Calculated properties

Ti4N3SO [Cm], +1.6% biaxial strain in the (001) plane, other dimensions held / PBEsol / DOS within ~0.2 eV of E_F: 0.417 states/eV per atom / energy difference ΔE with respect to the unstrained lattice: 7.342 meV per atom / half-trace of the in-plane stress tensor (compression negative): 6.398 GPa
InAl3N2As2 [R3m] / GAM / DOS within ~0.2 eV of E_F: 0.099 states/eV per atom
rock-salt zinc sulfide, -2.4% biaxial strain in the (001) plane / PBEsol / DOS within ~0.2 eV of E_F: 0.176 states/eV per atom / ⟨v_F⟩: 4.030 10⁵ m/s / energy difference ΔE with respect to the unstrained lattice: 10.74 meV per atom / half-trace of the in-plane stress tensor (compression negative): -4.623 GPa
In1 Mg4 Pd3 [No. 123] / LDA / DOS within ~0.2 eV of E_F: 0.336 states/eV per atom
Fe3 Pd5 [No. 123], -2.4% uniaxial strain along [100] / PBEsol / DOS within ~0.2 eV of E_F: 0.690 states/eV per atom / spin polarization near the Fermi level: -50.10 % / maximum atom-resolved spin moment: 2.978 μ_B / energy difference ΔE with respect to the unstrained lattice: 6.168 meV per atom / uniaxial stress (+ tensile, − compressive): -6.518 GPa
Co4 Ga3 Sn1 [No. 123], -0.75% uniaxial strain along [100] / MS0 / DOS within ~0.2 eV of E_F: 0.396 states/eV per atom
Br6 Cs1 Tc1 [No. 166], on the lattice of CsTcCl6 / LDA / DOS within ~0.2 eV of E_F: 0.677 states/eV per atom
Hf2 S2 Se4 Ta1 [No. 156] / HSE06 / DOS within ~0.2 eV of E_F: 0.211 states/eV per atom